Computed values

- Hg2PI2 in P-1: r2SCAN+D3(BJ) density 6.945 g/cm³, mean distance to the nearest neighbour 2.509 Å, lattice constant a 7.137 Å, lattice constant b 7.418 Å, lattice constant c 7.491 Å, mean distance from the P site to its 3 nearest neighbours 2.359 Å
- FePbF6 in Fm-3m: r2SCAN meta-GGA density 4.358 g/cm³, mean distance to the nearest neighbour 1.948 Å, lattice constant a 8.314 Å, mean distance from the Pb site to its 6 nearest neighbours 2.252 Å
- Mg3Zn4S7 in R3m: r2SCAN meta-GGA density 3.178 g/cm³, mean distance to the nearest neighbour 2.360 Å, lattice constant a 3.888 Å, lattice constant c 66.94 Å, mean distance from the S site to its 4 nearest neighbours 2.385 Å
- H4SnNCl3 in R3: HSE06 hybrid DFT density 2.139 g/cm³, mean distance to the nearest neighbour 1.604 Å, lattice constant a 7.436 Å, lattice constant c 11.82 Å, mean distance from the Cl site to its first shell of neighbours 2.246 Å
- Ba3Ti2O7 in I4/mmm: HSE06 hybrid DFT density 6.070 g/cm³, mean distance to the nearest neighbour 2.168 Å, lattice constant a 3.992 Å, lattice constant c 21.28 Å, mean distance from the Ba site to its first shell of neighbours 2.803 Å
- TiW2 in Cmme: r2SCAN meta-GGA density 14.20 g/cm³, mean distance to the nearest neighbour 2.730 Å, lattice constant a 3.159 Å, lattice constant b 4.520 Å, lattice constant c 13.61 Å, mean distance from the Ti site to its 14 nearest neighbours 2.983 Å
- Zn4Al3GaAs4O4 in P1: r2SCAN meta-GGA density 4.892 g/cm³, mean distance to the nearest neighbour 2.036 Å, lattice constant a 5.969 Å, lattice constant b 6.187 Å, lattice constant c 7.132 Å, mean distance from the Zn site to its 3 nearest neighbours 2.101 Å
- La2NiZnSi2 in Pmm2: r2SCAN meta-GGA density 5.870 g/cm³, mean distance to the nearest neighbour 2.630 Å, lattice constant a 4.147 Å, lattice constant b 4.339 Å, lattice constant c 7.203 Å, mean distance from the La site to its 12 nearest neighbours 3.234 Å
- Be2Zn2Se3S in Cm: r2SCAN meta-GGA density 4.552 g/cm³, mean distance to the nearest neighbour 2.245 Å, lattice constant a 12.53 Å, lattice constant b 3.756 Å, lattice constant c 6.571 Å, β of the conventional cell 99.77 °
- SrPt2GeAl in I-4m2: r2SCAN meta-GGA density 9.604 g/cm³, mean distance to the nearest neighbour 2.681 Å, lattice constant a 4.300 Å, lattice constant c 10.80 Å, mean distance from the Ge site to its 4 nearest neighbours 2.515 Å
- PdIr2Si2 in P-3m1: r2SCAN meta-GGA density 12.58 g/cm³, mean distance to the nearest neighbour 2.426 Å, lattice constant a 4.030 Å, lattice constant c 5.134 Å, mean distance from the Pd site to its 6 nearest neighbours 2.569 Å
- TaNb7Pt4 in I4mm: r2SCAN meta-GGA density 12.95 g/cm³, mean distance to the nearest neighbour 2.739 Å, lattice constant a 4.742 Å, lattice constant c 18.38 Å, mean distance from Nb to its 14 nearest neighbours 3.024 Å, mean distance from Ta to its 14 nearest neighbours 3.045 Å
- Bi2In2S5O in P1: r2SCAN meta-GGA density 5.843 g/cm³, mean distance to the nearest neighbour 2.382 Å, lattice constant a 6.467 Å, lattice constant b 6.640 Å, lattice constant c 6.862 Å, mean distance from O to its 4 nearest neighbours 2.524 Å
- Ba4CuZn in P4/mmm: r2SCAN meta-GGA density 4.444 g/cm³, mean distance to the nearest neighbour 3.443 Å, lattice constant a 4.072 Å, lattice constant c 15.29 Å, mean distance from the Cu site to its 8 nearest neighbours 3.418 Å
- Rb4H4TeSSe2 in Cm: r2SCAN meta-GGA density 3.036 g/cm³, mean distance to the nearest neighbour 2.048 Å, lattice constant a 9.374 Å, lattice constant b 11.00 Å, lattice constant c 7.780 Å, β of the conventional cell 115.2 °
- Cu2PbSTeSe in P21: r2SCAN meta-GGA density 6.304 g/cm³, mean distance to the nearest neighbour 2.398 Å, lattice constant a 7.094 Å, lattice constant b 6.820 Å, β of the conventional cell 119.4 °